DFT results

When monoclinic BrINa₂O₆ (P2₁, monoclinic) is calculated with DFT (PBEsol), the density is 3.788 g/cm³, the average nearest-neighbour interatomic distance is 1.879 angstrom, the unit-cell parameter a is 6.731 angstrom, the lattice parameter b is 6.725 angstrom, the lattice parameter c is 6.756 angstrom and the conventional-cell β is 90.57 degrees.
When cubic CsO₆RbSb₂ (Fm3̄m, cubic) is calculated with DFT (PBEsol), the density is 6.775 g/cm³, the average nearest-neighbour interatomic distance is 2.214 angstrom, the unit-cell parameter a is 8.178 angstrom, the Cs–neighbour distance averaged over the 12 closest atoms is 2.891 angstrom and the Rb–neighbour distance averaged over the 12 closest atoms is 2.891 angstrom.